compound; symmetry; system; method; remark; result
first transition state (TS1) along the pathway by which HCl breaks the Ga–O bond of GaF2(H2O)-OGa(OH)2(H2O) (a cluster representing Ga2O3) in water; -; "3 further explicit waters, etchant at 1 mol/L, its parts already together, a path on which the metal first binds the new group; at this point: Ga-Cl forms"; B3LYP-D4/C-PCM; -; "r(Ga–O_leaving) 1.912 Å; magnitude of the imaginary wavenumber 71 1/cm; bond-forming Ga–Cl distance 2.909 Å; angle θ between the incipient bond and the bond to the leaving group (LG) 75 degrees"
wurtzite Al0.67Sc0.33N with Y on 4.17% of the cation sites; -; stress-free, one quasi-random Al30Sc16Y2N48 cell, uniform polarization reversal through the layered hexagonal structure; HSE06 on r2SCAN+rVV10 geometries; not checked against measurements; barrier height for polarization switching 86.5 meV per formula unit
non-crystalline InGaZnO4; -; "O atom (bonded to 2 In and 2 Ga; 3.66 Å from the defect) at an O vacancy holding one H (charge +1; as H on metal; the missing O was bonded to 3 In and 1 Ga; nearest metals In at 1.9 Å, In at 2.1 Å, Ga at 2.4 Å, In at 2.4 Å and Ga at 3.3 Å)"; LAK on r2SCAN geometries; "such values missed their lab check; a learned potential made the glass; includes a lasting rearrangement of the glass"; ¹⁷O quadrupole coupling C_Q (eQV_zz/h) -1.41 MHz
amorphous oxide with a metal composition of In:Ga:Zn = 5:1:3; -; Zn atom (bonded to 4 O at 1.99 to 2.18 Å), defect-free, quenched sample 3; LAK on r2SCAN geometries; "such values missed their lab check; a learned potential made the glass"; ⁶⁷Zn quadrupole coupling constant (C_Q) 37.5 MHz
bare Ru(0001); -; one impact of a neutral 15 eV Ar atom, incident along the normal, aimed at a point 0.1 Å from the middle of the widest gap between the top atoms, on a line that passes 1.46 Å from Ru at the top and 1.58 Å from Ru at the top, slab at 0 K, depths below the host's highest atom, negative above it; r2SCAN molecular dynamics; one trajectory, not a mean; "projectile kinetic energy at 1.3 fs 15.03 eV; projectile kinetic energy at 8.9 fs 14.98 eV; projectile kinetic energy at 16.6 fs 14.64 eV; projectile kinetic energy at 24.4 fs 13.28 eV; projectile kinetic energy at 33.1 fs 8.72 eV; projectile kinetic energy at 39.9 fs 3.06 eV"
NiSi2; Fm-3m; Ti on Ni's site; LAK + defect scattering theory; "not checked against measurements; the real crystal may never be dilute in its defects"; residual resistivity per atomic percent in the dilute limit 23.9 μΩ cm per at.%
titanium-doped Hf0.5Zr0.5O2, orthorhombic, space group Pbcn (No. 60), 37.5% cation-site doping; -; stress-free, one quasi-random Ti12Hf10Zr10O64 cell; r2SCAN+rVV10; -; "ECN of Ti 5.5; mean bond distance of Ti to its bonded neighbours 1.957 Å; ECN of Hf 5.8; mean bond distance of Hf to its bonded neighbours 2.068 Å; ECN of Zr 5.7; mean bond distance of Zr to its bonded neighbours 2.083 Å"
SiF4(ads) on CoSi(100) with Co/Si termination; -; -; RPBE//rev-vdW-DF2; the same calculation in rev-vdW-DF2 missed its lab check; "adsorbate binding energy (negative = attractive) 0.11 eV; E_form (ref. HF(g), SiH4(g), H2(g)) -4.52 eV"
the gas-phase insertion SiH4 + GeH2 → GeH3SiH3; -; -; ωB97X-D3(BJ); -; "R_Si–H (reacting bond in reactant 1) 1.48 Å; Mayer bond index for the Si-H bond that reacts in the first reactant 0.96; Hirshfeld charge q_Si in reactant 1 0.29 e"
wurtzite-type AlN with calcium substituted on 16.7% and titanium on 16.7% of the cation sites; -; (0001) film at 0% biaxial strain, one quasi-random Al32Ca8Ti8N48 cell; LDA; the same calculation in r2SCAN+rVV10 missed its lab check; "ordinary component of the high-frequency dielectric tensor, E ⊥ c 5.62; εzz^∞ (z ∥ c) 5.86"
baddeleyite (ZrO2); -; C_Zr; HSE06; this charge state isn't settled; "nearest-neighbor C-O distance (charge state 0) 1.27 Å; C off-site displacement, q = 0 1.31 Å; nearest-neighbor C-O distance (charge state -2) 1.33 Å; C off-site displacement, q = -2 0.93 Å"
MnCl2 (10-14); -; reaction Mn(CH3)2* → Mn vacancy + Mn(CH3)2(g) at a top Mn atom (originally bonded to 5 Cl), 1.58 nm² cell; ωB97M-V//r2SCAN+rVV10; "not checked against measurements; a state may be metastable"; etch product desorption energy 2.05 eV
dissociative attachment process e + TiCl(NH3) → Cl⁻ + Ti(NH3) in the gas phase; -; -; B2GP-PLYP-D3(BJ)//ωB97X-D3(BJ); "not checked against measurements; a ground state's spin is unsure"; minimum energy thermochemically required for the reaction at 0 K 1.25 eV
product complex for the gas-phase ligand-exchange reaction AlF3 + AlCl3 → AlClF2 + AlCl2F; -; singlet; ωB97M-V//ωB97X-D3(BJ); not checked against measurements; enthalpy at 298 K with respect to the infinitely separated reactants -193.5 kJ/mol
Pca2_1 Hf0.5Zr0.5O2:(La,Si) with 12.5% La and 6.25% Si on the cation sublattice and 3.12% charge-compensating V_O on the O sublattice; -; stress-free, one quasi-random Hf13Zr13La4Si2O62 cell, single domain, axis 1 the long one and 3 along the polarization as counted from fluorite; r2SCAN+rVV10; "not checked against measurements; functionals disagree widely"; piezoelectric constant e33 0.10 C/m²
gas-phase ion-pair formation e⁻ + GaMe(OiPr) → Ga(OiPr)⁺ + CH3⁻ + e⁻; -; -; CCSD(T)//ωB97X-D3(BJ); not checked against measurements; minimum energy thermochemically required for the reaction at 0 K 9.77 eV
formation of cyclo[CCHCHCHCHCH]* and H* from C6H6* on the (111) surface of Cu; -; -; harmonic transition-state theory on rev-vdW-DF2; this method missed its lab check on barriers; "log10 kf(200 °C) in s⁻¹ -2.5; log10 kf(300 °C) in s⁻¹ 0.1; log10 kf(400 °C) in s⁻¹ 2.0; log10 of the reverse rate constant in s⁻¹ at 300 °C, per site at unit coverages 7.8; log10 of the reactive uptake coefficient per gas-surface collision at T = 300 °C -10.2"
Si3N4(0001) (β phase, clean surface); -; "band of the symmetric Si-N stretch of N bonded to Hf and two Si (mixed with the skeletal bend at Si bonded to Cl, Hf and three N; one mode per cell) at the reacting site after the step HfCl4 → HfCl3* + Cl*, 1.5 nm² cell"; PBEsol; "not checked against measurements; the product may have lower forms; less sure, as it couples to atoms that were held"; integrated IR absorption intensity per cell, polarised along the surface normal 110 km/mol
the gas-phase reaction Zr(MeCp)2Me(OMe) → Zr(MeCp)2Me + OMe; -; -; a collision-limit estimate on ωB97M(2)//PBE0-D3(BJ); not checked against measurements; "log10 of the upper limit to the high-pressure-limit rate constant (s⁻¹) at 200 °C -27.9; log10 of the upper limit to the high-pressure-limit rate constant (s⁻¹) at 300 °C -19.6; log10 of the upper limit to the high-pressure-limit rate constant (s⁻¹) at 400 °C -13.8"
intermediate in the aqueous cleavage of the Ge-Ge bond of GeH(GeH3)(OH)-GeH3 (a cluster model of germanium) by F⁻; -; "3 further explicit waters, etchant at 1 mol/L, direct path with no adduct; at this point: with the bond broken and a new group on the center"; ωB97M-V/SMD//B3LYP-D4; -; "IAO charge on the central Ge atom 1.07 e; intrinsic atomic orbital (IAO) charge of the departing germanium -0.38 e; Ge-F WBO (newly formed bond) 0.55"
gas-phase dissociative ionization e⁻ + (SiMe2OMe)2O → (CH3)2SiOSi(CH3)2OCH3⁺ (rearranged) + OCH3 + 2 e⁻; -; parent molecule: 1,3-dimethoxytetramethyldisiloxane; ωB97M-V//ωB97X-D3(BJ); not checked against measurements; minimum energy thermochemically required for the reaction at 0 K 9.90 eV
slab model of the tetragonal Hf0.5Zr0.5O2 (101) surface (P42/nmc, free-standing, 6 cation layers); -; indexed on a 3.6 × 3.6 × 5.2 Å cell, Hf and Zr in alternate planes, bare, doped with 1 Si for Hf per 45 Å² cell, dopants in the second cation layer; r2SCAN on r2SCAN+rVV10 geometries; the same calculation in r2SCAN+rVV10 missed its lab check; E_seg (vs. middle of the slab, negative = favorable) -0.086 eV per Si
amorphous oxide with a metal composition of In:Ga:Zn = 5:1:6; -; mean spectrum of 8 random O atoms, defect-free, quenched sample 1, 1 eV broadening, energy scale calibrated to ZnO's measured peak; r2SCAN with half a core hole; "not checked against measurements; a learned potential made the glass"; "O K-edge absorption cross section at the 1st of 2 peaks 0.98 Mb; σ_peak (O K-edge, 2nd of 2 peaks) 1.00 Mb"
bulk LaF3; P-3c1; etch reaction LaF3(s) + 3 Hhfac(g) → La(hfac)3(g) + 3 HF(g); ωB97M-V//r2SCAN+rVV10; only r2SCAN+rVV10 has a lab check's verdict; overall reaction energy, normalized per atom removed 3.28 eV
the reaction HCOOH* → CHOH* + O* on Rh(111) precovered with 6.0 CO per nm²; -; 1.01 nm² cell; RPBE//rev-vdW-DF2; -; "intrinsic activation energy of the surface step, from the adsorbed reactant 1.61 eV; transition-state energy relative to the separately adsorbed products 0.61 eV; transition-state energy relative to the gas-phase reactant 1.40 eV"
I atom transfer from adsorbed SiF3I to the Si-terminated NbSi2(10-12) surface, leaving SiF3*; -; -; harmonic transition-state theory on RPBE//rev-vdW-DF2; the reactant is unbound in this method, so this means little; "log10 kf(200 °C) in s⁻¹ 10.0; log10 kf(300 °C) in s⁻¹ 10.4; log10 kf(400 °C) in s⁻¹ 10.7"
H/O/TiN(111) with a full O layer on the next-layer N sites and an H:O ratio of 1:3, H sitting on O; -; reaction O-H* + HfCl4 → O-HfCl3* + HCl, 0.93 nm² cell; RPBE//r2SCAN+rVV10; "r2SCAN+rVV10 missed its lab check on barriers; a higher saddle may lie on the way; other bonds change too"; apparent barrier (transition state vs. separated reactants) 0.72 eV
a-InZnO (In:Zn = 1:3); -; "Zn atom (bonded to 4 O; 3.71 Å from the defect) at an O vacancy holding one H (charge +1; as H on metal; the missing O was bonded to 4 Zn; nearest metals Zn at 1.7 Å, Zn at 2.0 Å, Zn at 2.4 Å, Zn at 2.6 Å and Zn at 3.4 Å)"; HSE06 on r2SCAN geometries; "such values missed their lab check; a learned potential made the glass; includes a lasting rearrangement of the glass; the sign means little, as η is near 1"; ⁶⁷Zn quadrupole coupling constant (C_Q) 21.0 MHz
gas-phase reaction Hf(nBu)(NMe2)3 → HfH(NMe2)3 + C4H8; -; C4H8: 1-butene; ωB97M-V//PBE0-D3(BJ); not checked against measurements; "ΔH‡ (298 K), one step 129.6 kJ/mol; one-step activation free energy at 298 K and 1 bar 134 kJ/mol; one-step activation free energy at 500 K and 1 bar 136 kJ/mol; one-step activation free energy at 700 K and 1 bar 138 kJ/mol"
AlF3 in the amorphous phase; -; ligand transfer F* + SiCl4 → Cl* + SiFCl3, which hands Cl to a top Al atom (originally bonded to 5 F), 1.39 nm² cell; HSE06-D3(BJ)//r2SCAN+rVV10; "r2SCAN+rVV10 missed its lab check on barriers; a higher saddle may lie on the way; one site of one small amorphous model; the barrier may be largely the molecule's release from another site"; "intrinsic barrier from the adsorbed state 1.15 eV; energy of the transition state relative to the isolated reactants 0.41 eV; reverse activation energy from the adsorbed products 1.12 eV; highest overall barrier between any state and a later state, with the desorption step counted 1.15 eV"
hydrolysis of the Si–Cl bond of Si(OH)3-Cl in water; -; 3 further explicit waters, in pure water, associative path; ωB97M-V/C-PCM//B3LYP-D4; this method missed its lab check; "ΔG(separated reactants → reactant complex) at 25 °C 6.4 kJ/mol; Gibbs free energy change at 25 °C from the separated reactants to transition state 1 (Si-O bond-forming step) 40.1 kJ/mol; G_rel of the intermediate (adduct, 25 °C, separated reactants as reference) 17.3 kJ/mol; Gibbs energy at 25 °C of the second transition state, where the silicon–chlorine bond breaks, referenced to infinitely separated reactants 18.6 kJ/mol; Gibbs energy ΔG of the post-reactive complex relative to the reactants at infinite separation (25 °C) -15.6 kJ/mol"
Lu-doped wurtzite GaN with Lu on 33.3% of cation sites; -; (0001) film at 0% biaxial strain, one quasi-random Ga32Lu16N48 cell; r2SCAN+rVV10; -; "ECN of Ga 4.0; mean bond distance of Ga to its bonded neighbours 1.969 Å; ECN of Lu 4.0; mean bond distance of Lu to its bonded neighbours 2.168 Å; ECN of N 3.7; mean bond distance of N to its bonded neighbours 2.012 Å"